Simulation summary

r2SCAN meta-GGA predicts that RbCuO [I4/mmm] has a shear modulus of elasticity of 12 GPa and a Young modulus of 33 GPa.
r2SCAN meta-GGA predicts that LaAlSi₂ [#164] has a shear modulus of elasticity of 42 GPa and a Young modulus of 107 GPa.
r2SCAN+rVV10 gives TeBrCl [#14] a shear modulus of elasticity of 9 GPa and a Young modulus of 22 GPa.
r2SCAN meta-GGA predicts that WTc₂Si [#225] has a shear modulus of elasticity of 124 GPa and a Young modulus of 329 GPa.
r2SCAN+rVV10 predicts that RhPS [#198] has a shear modulus of elasticity of 118 GPa and a Young modulus of 290 GPa.
r2SCAN+U predicts that Mn2O(PO4) [C2/c] has a shear modulus of elasticity of 64 GPa and a Young modulus of 166 GPa.
r2SCAN+rVV10 gives BiGeTe₃ [#148] a shear modulus of elasticity of 14 GPa and a Young modulus of 35 GPa.
DFT (PBEsol) predicts that Th₃B₂C₃ [#10] has a shear modulus of elasticity of 83 GPa and a Young modulus of 203 GPa.
r2SCAN meta-GGA gives Ag₃Cu₃P₂S₈ [#1] a shear modulus of elasticity of 23 GPa and a Young modulus of 61 GPa.
r2SCAN meta-GGA gives LiNi₂Rh [#65] a shear modulus of elasticity of 78 GPa and a Young modulus of 202 GPa.
r2SCAN meta-GGA gives Li₂Si [#166] a shear modulus of elasticity of 27 GPa and a Young modulus of 64 GPa. In the lab, Li2Si (phase not stated) shows a Young's modulus of 68 GPa (approximate, read from a plot, nanoindentation).
r2SCAN meta-GGA gives Ru2MnSn [Fm-3m] a shear modulus of elasticity of 109 GPa and a Young modulus of 277 GPa.
r2SCAN meta-GGA gives Ti₃O [#163] a shear modulus of elasticity of 53 GPa and a Young modulus of 144 GPa.
r2SCAN+rVV10 predicts that Ba₂SrO₃ [#164] has a shear modulus of elasticity of 44 GPa and a Young modulus of 111 GPa.
r2SCAN+rVV10 predicts that MnC4H2N8·6H2O [P-1] has a shear modulus of elasticity of 9 GPa and a Young modulus of 23 GPa.
r2SCAN+U gives Li₄Mn₃O₈ [#12] a shear modulus of elasticity of 77 GPa and a Young modulus of 188 GPa.